crystal, symmetry, system, lab value, functional, remark, result
betaII-Li2CoSiO4, -, start: r²SCAN, -, G0W0@r2SCAN, -, r2SCAN+G0W0 band gap 5.08 eV; smallest same-spin direct gap from G0W0 on top of r²SCAN 5.08 eV; exchange splitting of the conduction band minimum from G0W0 on top of r2SCAN 0.00 eV; VBM spin splitting from G0W0 with an r2SCAN starting point 0.00 eV
Sc3ZrAs4, No. 123, -, -, r²SCAN, -, net magnetic moment μ 0.00 μ_B/atom
Cs2SnI6, No. 225, -, -, HSE06, -, calculated min. direct gap 0.77 eV
(01-18) SrZr3C2N2 surface, No. 166, -, -, r²SCAN, -, WF 2.94 eV
Ba2Sc2O5, No. 46, "ion: Ni2+, site: Sc", -, NEVPT2, -, position of the ³T_2(³F) band of Ni²⁺ 0.79 eV; E(³T_1(F)) of Ni²⁺ 1.42 eV; energy of the ³T_1(³P) absorption band of Ni²⁺ 3.12 eV
Sr4Cu(AsO4)3, I-42d, -, -, r²SCAN, -, D_calc 4.45 g cm⁻³; energy relative to competing phases 61 meV atom⁻¹; cohesive energy of the solid 4.93 eV atom⁻¹
NaLiMgSiTe4, No. 7, -, -, r2SCAN+rVV10, -, D_calc 3.82 g cm⁻³; energy relative to competing phases 37 meV atom⁻¹; cohesive energy of the solid 3.15 eV atom⁻¹
Hf19Os25Ga11, No. 79, dilute Cu dopant, -, r²SCAN, -, solution energy of Cu 1.25 eV; enthalpy of dissolution per Cu atom at saturation 1.25 eV; Cu impurity relaxation volume Ω_rel 0.6 Å3; enthalpy of solution at saturation relative to that from the pure element 0.00 eV
(1 0 2) CuHg2AlTe4 surface, No. 82, -, -, r2SCAN+rVV10, -, surface formation energy 0.40 J/m²
UHf22SnO24N16, No. 1, -, -, r2SCANh, -, calculated energy band gap 2.13 eV
(0001) RhTi3V4S14 surface, No. 143, -, -, r²SCAN, "on the Rh side of (0001), with the saddle 0.06 eV below the gas", activation barrier Ea for dissociative adsorption of H2(g) calculated with the r2SCAN functional 0 eV
FeSe, No. 119, -, FeSe (P4/nmm): bulk modulus 31 GPa (high-resolution neutron powder diffraction), r2SCAN+rVV10, -, compression modulus 59 GPa
Pt3Rh6Se16, No. 10, -, -, r2SCAN+rVV10, -, compression modulus 62 GPa
Ta7SnO, No. 119, -, -, r²SCAN, -, shear modulus 72 GPa; Young's modulus 195 GPa
BaPd7ClF15, Pm, -, -, r2SCAN0, -, max. atomic moment 1.50 μB; magnetization 0.06 T; FM stabilisation energy against the most favourable competing order -53 meV per magnetic atom
Y6Mg23H, No. 225, -, -, r²SCAN, -, calculated energy band gap 0.00 eV
Mg10Zn10W6ON24Te, No. 143, -, -, DD-RSH-CAM with spin-orbit coupling, -, calculated energy band gap 3.77 eV
BaAl2As2, No. 14, -, -, LDA, -, net magnetic moment μ 0.00 μ_B/atom
(0 1 0) Al2BN3 surface, No. 36, -, -, r²SCAN, -, surface formation energy 2.03 J/m²
La6Sc4Al5BO24, No. 120, -, -, HSE06, -, calculated min. direct gap 4.75 eV; calculated fundamental gap including spin–orbit effects 4.74 eV; D_calc 5.11 g cm⁻³; energy relative to competing phases 52 meV atom⁻¹
CsCuThSe3, No. 63, -, -, r²SCAN, -, shear modulus 18 GPa; Young's modulus 44 GPa
AlHf4N3, P-6m2, -, -, r²SCAN, -, volume per atom 13.7 Å^3/atom
BaMgSiO4, No. 173, -, -, r²SCAN, -, formation enthalpy -3.16 eV atom⁻¹
PdOsSbTe3, P21, (001) surface, -, r²SCAN, -, WF 4.80 eV
CaMgAlPN4, No. 7, -, -, r²SCAN, -, shear modulus 76 GPa; Young's modulus 196 GPa
Na5Au3Hf4O12, P-62m, -, -, r²SCAN, -, formation enthalpy -2.48 eV atom⁻¹
(0 1 0) K4PtO5 surface, No. 5, -, -, r²SCAN, may be polar, surface formation energy 0.17 J/m²
MgPTe3, No. 148, -, -, r2SCAN+rVV10, -, calculated energy band gap 1.38 eV
AlAs2O6, No. 173, -, -, r²SCAN, -, clamped-ion permittivity ε∞ computed with the r2SCAN functional 3.05
YPa3N6, No. 206, -, -, r²SCAN, -, formation enthalpy -1.94 eV atom⁻¹
BiS2, No. 12, "scheme: MBD-FI, parts: layers", -, HSE06+MBD-FI (on r2SCAN+rVV10's structures), -, HSE06+MBD-FI exfoliation energy 31.2 meV/Å^2
Lu20Pa3HfZrAl15C32, No. 8, -, -, r²SCAN, -, D_calc 8.82 g cm⁻³; energy relative to competing phases 30 meV atom⁻¹; cohesive energy of the solid 6.33 eV atom⁻¹; total density of states (TDOS) at EF 0.06 per eV per atom